Computed values

PBEsol run on non-polar orthorhombic (Pbcn) HfO2 with Ce on 12.5% of the cation sites, with the dopants filling adjacent cation planes in turn, normal to the polar phase's b axis, unstrained Hf28Ce4O64 supercell finished: pseudocubic lattice parameter, shortest axis = 4.990 angstrom, intermediate edge length of the pseudocubic cell = 5.224 angstrom, max(apc, bpc, cpc) = 5.673 angstrom
LDA run on m-HfO2 (space group P21/c) with substitutional La at 12.5% and Ce at 6.25% of cation sites plus charge-compensating vacancies at 3.12% of O sites, fully relaxed, single Hf26La4Ce2O62 SQS (remark: not checked against measurements) finished: pseudocubic lattice parameter, shortest axis = 5.128 angstrom, intermediate edge length of the pseudocubic cell = 5.218 angstrom, max(apc, bpc, cpc) = 5.284 angstrom
LDA run on tetragonal (P42/nmc) Hf0.25Zr0.75O2 with Ce on 6.25% of the cation sites, stress-free, one quasi-random Zr23Hf7Ce2O64 cell finished: pseudocubic lattice parameter, shortest axis = 5.045 angstrom, intermediate edge length of the pseudocubic cell = 5.051 angstrom, max(apc, bpc, cpc) = 5.120 angstrom
HSE06 run on tetragonal (P42/nmc) Hf0.5Zr0.5O2 co-doped with La on 6.25% and Al on 6.25% of the cation sites, with compensating vacancies on 3.12% of the O sites, fully relaxed, single Hf14Zr14La2Al2O62 SQS (remark: not checked against measurements; the tetragonal cell is distorted, and is tetragonal only on average) finished: pseudocubic lattice parameter, shortest axis = 5.115 angstrom, intermediate edge length of the pseudocubic cell = 5.124 angstrom, max(apc, bpc, cpc) = 5.164 angstrom
PBEsol run on polar Pca2₁ phase of ZrO2 with 6.25 cat.% Si, epitaxially strained to the (001) plane of the polar phase at -3% biaxial strain, in its own lowest-energy orientation, single Zr30Si2O64 SQS (remark: not checked against measurements) finished: pseudocubic lattice parameter, shortest axis = 4.887 angstrom, intermediate edge length of the pseudocubic cell = 5.131 angstrom, max(apc, bpc, cpc) = 5.338 angstrom
LDA run on polar orthorhombic (Pca21) ZrO2 with Mg on 3.12% of the cation sites and compensating vacancies on 1.56% of the O sites, clamped to the polar phase's (001) plane at -3% biaxial strain, in its own lowest orientation, one quasi-random Zr31MgO63 cell (remark: not checked against measurements) finished: pseudocubic lattice parameter, shortest axis = 4.864 angstrom, intermediate edge length of the pseudocubic cell = 5.047 angstrom, max(apc, bpc, cpc) = 5.269 angstrom
PBEsol run on tetragonal (P42/nmc) ZrO2 co-doped with Y on 6.25% and Ge on 3.12% of the cation sites, with compensating vacancies on 1.56% of the O sites, fully relaxed, single Zr29Y2GeO63 SQS (remark: not checked against measurements) finished: pseudocubic lattice parameter, shortest axis = 5.089 angstrom, intermediate edge length of the pseudocubic cell = 5.089 angstrom, max(apc, bpc, cpc) = 5.146 angstrom
PBEsol run on Hf0.5Zr0.5O2:Sc (6.25 cat%) in the monoclinic P21/c phase with compensating V_O on 1.56% of sites, epitaxially strained to the (111) plane of the polar phase at -2% biaxial strain, in its own lowest-energy orientation, single Hf15Zr15Sc2O63 SQS (remark: not checked against measurements; the monoclinic phase is strongly distorted) finished: pseudocubic lattice parameter, shortest axis = 5.044 angstrom, intermediate edge length of the pseudocubic cell = 5.140 angstrom, max(apc, bpc, cpc) = 5.322 angstrom
PBEsol run on tetragonal (P42/nmc) ZrO2 co-doped with Al on 6.25% and Gd on 6.25% of the cation sites, with compensating vacancies on 3.12% of the O sites, fully relaxed, single Zr28Al2Gd2O62 SQS (remark: not checked against measurements) finished: pseudocubic lattice parameter, shortest axis = 5.069 angstrom, intermediate edge length of the pseudocubic cell = 5.108 angstrom, max(apc, bpc, cpc) = 5.119 angstrom
HSE06 run on ZrO2:Ni (9.38 cat%) in the monoclinic P21/c phase with compensating V_O on 4.69% of sites, fully relaxed, single Zr29Ni3O61 SQS (remark: not checked against measurements) finished: pseudocubic lattice parameter, shortest axis = 5.155 angstrom, intermediate edge length of the pseudocubic cell = 5.164 angstrom, max(apc, bpc, cpc) = 5.310 angstrom
HSE06 run on tetragonal (P42/nmc) Hf0.5Zr0.5O2 with Ce on 18.8% of the cation sites, stress-free, one quasi-random Hf13Zr13Ce6O64 cell (remark: not checked against measurements; the tetragonal cell is distorted, and is tetragonal only on average) finished: pseudocubic lattice parameter, shortest axis = 5.152 angstrom, intermediate edge length of the pseudocubic cell = 5.152 angstrom, max(apc, bpc, cpc) = 5.239 angstrom
PBEsol run on vanadium- and nitrogen-doped tetragonal HfO2 (space group P42/nmc) with V on 12.5% of the cation sites and N on 6.25% of the anion sites, fully relaxed, single Hf28V4O60N4 SQS (remark: not checked against measurements; the tetragonal cell is distorted, and is tetragonal only on average) finished: pseudocubic lattice parameter, shortest axis = 5.026 angstrom, intermediate edge length of the pseudocubic cell = 5.026 angstrom, max(apc, bpc, cpc) = 5.226 angstrom
r2SCAN+rVV10 run on tetragonal (P42/nmc) HfO2 with Sc on 18.8% of the cation sites and compensating vacancies on 4.69% of the O sites, stress-free, one quasi-random Hf26Sc6O61 cell (remark: not checked against measurements; the tetragonal cell is distorted, and is tetragonal only on average; nearer to cubic than to tetragonal) finished: pseudocubic lattice parameter, shortest axis = 5.062 angstrom, intermediate edge length of the pseudocubic cell = 5.066 angstrom, max(apc, bpc, cpc) = 5.081 angstrom
r²SCAN run on noncentrosymmetric orthorhombic Pca2₁ polymorph of ZrO2, in-plane lattice fixed to the polar phase's (001) plane at +1% biaxial strain, most stable orientation of this phase (remark: not checked against measurements) finished: pseudocubic lattice parameter, shortest axis = 5.046 angstrom, intermediate edge length of the pseudocubic cell = 5.123 angstrom, max(apc, bpc, cpc) = 5.339 angstrom
LDA run on polar orthorhombic (Pca21) Hf0.5Zr0.5O2 with Mg on 3.12% of the cation sites and compensating vacancies on 1.56% of the O sites, epitaxially strained to the (001) plane of the polar phase at 0% biaxial strain, in its own lowest-energy orientation, single Zr16Hf15MgO63 SQS (remark: not checked against measurements) finished: pseudocubic lattice parameter, shortest axis = 4.996 angstrom, intermediate edge length of the pseudocubic cell = 5.026 angstrom, max(apc, bpc, cpc) = 5.188 angstrom
LDA run on antipolar orthorhombic (Pbca) ZrO2 with Ce on 6.25% of the cation sites, with the dopants filling adjacent cation planes in turn, normal to the polar phase's b axis, stress-free, Zr30Ce2O64 cell finished: pseudocubic lattice parameter, shortest axis = 5.016 angstrom, intermediate edge length of the pseudocubic cell = 5.054 angstrom, max(apc, bpc, cpc) = 5.227 angstrom
r²SCAN run on ZrO2 + 3.12 at.% Ba (cation basis), orthorhombic Pbca, antipolar, with 1.56% of O sites empty to balance the dopant charge, epitaxially strained to the (111) plane of the polar phase at -2% biaxial strain, in its own lowest-energy orientation, single Zr31BaO63 SQS (remark: not checked against measurements) finished: pseudocubic lattice parameter, shortest axis = 5.023 angstrom, intermediate edge length of the pseudocubic cell = 5.100 angstrom, max(apc, bpc, cpc) = 5.256 angstrom
PBEsol run on tetragonal (P42/nmc) phase of ZrO2 doped with Er on 6.25% of cation sites, with 1.56% of the O sites vacant for charge compensation, epitaxially strained to the (111) plane of the polar phase at -2% biaxial strain, in its own lowest-energy orientation, single Zr30Er2O63 SQS (remark: not checked against measurements) finished: pseudocubic lattice parameter, shortest axis = 5.066 angstrom, intermediate edge length of the pseudocubic cell = 5.075 angstrom, max(apc, bpc, cpc) = 5.174 angstrom
PBEsol run on tetragonal (P42/nmc) phase of HfO2 doped with Gd on 6.25% of cation sites, with 1.56% of the O sites vacant for charge compensation, epitaxially strained to the (111) plane of the polar phase at -1% biaxial strain, in its own lowest-energy orientation, single Hf30Gd2O63 SQS (remark: not checked against measurements; the tetragonal cell is distorted, and is tetragonal only on average) finished: pseudocubic lattice parameter, shortest axis = 5.078 angstrom, intermediate edge length of the pseudocubic cell = 5.103 angstrom, max(apc, bpc, cpc) = 5.148 angstrom
PBEsol run on m-Hf0.5Zr0.5O2 (space group P21/c) with substitutional Al at 6.25% and Gd at 6.25% of cation sites plus charge-compensating vacancies at 3.12% of O sites, fully relaxed, single Hf14Zr14Al2Gd2O62 SQS (remark: not checked against measurements; a more distorted form of the stress-free monoclinic phase is lower) finished: pseudocubic lattice parameter, shortest axis = 5.154 angstrom, intermediate edge length of the pseudocubic cell = 5.168 angstrom, max(apc, bpc, cpc) = 5.297 angstrom
LDA run on ZrO2:Mn (9.38 cat%) in the monoclinic P21/c phase with compensating V_O on 4.69% of sites, fully relaxed, single Zr29Mn3O61 SQS (remark: not checked against measurements) finished: pseudocubic lattice parameter, shortest axis = 5.106 angstrom, intermediate edge length of the pseudocubic cell = 5.138 angstrom, max(apc, bpc, cpc) = 5.257 angstrom
r²SCAN run on Hf0.5Zr0.5O2:Ba (3.12 cat%) in the monoclinic P21/c phase with compensating V_O on 1.56% of sites, epitaxially strained to the (001) plane of the polar phase at +2% biaxial strain, in its own lowest-energy orientation, single Zr16Hf15BaO63 SQS (remark: not checked against measurements) finished: pseudocubic lattice parameter, shortest axis = 5.156 angstrom, intermediate edge length of the pseudocubic cell = 5.163 angstrom, max(apc, bpc, cpc) = 5.394 angstrom
HSE06 run on 6.25 cat.% Sn-doped tetragonal Hf0.5Zr0.5O2 (P42/nmc) with 3.12% uncompensated O vacancies per O site, fully relaxed, single Hf15Zr15Sn2O62 SQS (remark: not checked against measurements; the tetragonal cell is distorted, and is tetragonal only on average) finished: pseudocubic lattice parameter, shortest axis = 5.080 angstrom, intermediate edge length of the pseudocubic cell = 5.092 angstrom, max(apc, bpc, cpc) = 5.215 angstrom
r2SCAN+rVV10 run on tetragonal (P42/nmc) phase of HfO2 doped with Co on 3.12% of cation sites, with 1.56% of the O sites vacant for charge compensation, fully relaxed, single Hf31CoO63 SQS (remark: not checked against measurements) finished: pseudocubic lattice parameter, shortest axis = 5.053 angstrom, intermediate edge length of the pseudocubic cell = 5.053 angstrom, max(apc, bpc, cpc) = 5.164 angstrom
HSE06 run on monoclinic P21/c ZrO2 co-doped with Ga (12.5%) and Ta (12.5%) on the cation sublattice, fully relaxed, single Zr24Ga4Ta4O64 SQS (remark: not checked against measurements) finished: pseudocubic lattice parameter, shortest axis = 5.096 angstrom, intermediate edge length of the pseudocubic cell = 5.106 angstrom, max(apc, bpc, cpc) = 5.325 angstrom
r²SCAN run on Sn-doped m-ZrO2 (P21/c), 37.5 cat% Sn, fully relaxed, single Zr20Sn12O64 SQS (remark: not checked against measurements; the monoclinic phase is strongly distorted) finished: pseudocubic lattice parameter, shortest axis = 5.050 angstrom, intermediate edge length of the pseudocubic cell = 5.165 angstrom, max(apc, bpc, cpc) = 5.502 angstrom
r²SCAN run on ZrO2 in the antipolar Pbca phase with Nb substituting on 12.5% of cation sites and cation vacancies on 3.12% of cation sites compensating the charge, fully relaxed, single Zr27Nb4O64 SQS (remark: not checked against measurements) finished: pseudocubic lattice parameter, shortest axis = 5.016 angstrom, intermediate edge length of the pseudocubic cell = 5.087 angstrom, max(apc, bpc, cpc) = 5.249 angstrom
LDA run on HfO2:Sc (6.25 cat%) in the monoclinic P21/c phase with compensating V_O on 1.56% of sites, epitaxially strained to the (111) plane of the polar phase at 0% biaxial strain, in its own lowest-energy orientation, single Hf30Sc2O63 SQS (remark: not checked against measurements; the monoclinic phase is strongly distorted) finished: pseudocubic lattice parameter, shortest axis = 5.010 angstrom, intermediate edge length of the pseudocubic cell = 5.118 angstrom, max(apc, bpc, cpc) = 5.318 angstrom
PBEsol run on antipolar orthorhombic (Pbca) HfO2 with In on 12.5% of the cation sites and compensating vacancies on 3.12% of the O sites, stress-free, one quasi-random Hf28In4O62 cell (remark: not checked against measurements) finished: pseudocubic lattice parameter, shortest axis = 5.033 angstrom, intermediate edge length of the pseudocubic cell = 5.048 angstrom, max(apc, bpc, cpc) = 5.230 angstrom
HSE06 run on tetragonal (P42/nmc) ZrO2 co-doped with Gd on 6.25% and Ga on 6.25% of the cation sites, with compensating vacancies on 3.12% of the O sites, fully relaxed, single Zr28Gd2Ga2O62 SQS (remark: not checked against measurements) finished: pseudocubic lattice parameter, shortest axis = 5.090 angstrom, intermediate edge length of the pseudocubic cell = 5.131 angstrom, max(apc, bpc, cpc) = 5.132 angstrom
LDA run on N-doped tetragonal (P42/nmc) HfO2 with N on 3.12% of anion sites and charge-compensating O vacancies on 1.56% of O sites, in-plane lattice fixed to that of the (111)-oriented polar phase under +2% biaxial strain, own lowest-energy orientation, Hf32O61N2 supercell (remark: not checked against measurements; the tetragonal cell is distorted, and is tetragonal only on average) finished: pseudocubic lattice parameter, shortest axis = 5.026 angstrom, intermediate edge length of the pseudocubic cell = 5.060 angstrom, max(apc, bpc, cpc) = 5.127 angstrom
PBEsol run on tetragonal (P42/nmc) HfO2 with uncompensated vacancies on 1.56% of the O sites, stress-free, Hf32O63 cell (remark: not checked against measurements) finished: pseudocubic lattice parameter, shortest axis = 5.042 angstrom, intermediate edge length of the pseudocubic cell = 5.042 angstrom, max(apc, bpc, cpc) = 5.163 angstrom